Calculated properties

formula & case & functional & remark & ⟨ICOHP⟩ of intact Cu–Cu back bonds, before modification, surface Cu sites taking up 1 added S [eV] & ICOHP_avg,after of retained Cu–Cu back bonds for surface Cu coordinated by 1 added S [eV] \\
\hline
S-adsorbed Cu(110) (θ = 1.4 S/nm², initially adsorbate-free surface) & A = 0.72 nm² per surface cell & r2SCAN+rVV10 & from a provisional projection & -0.90 & -0.82 \\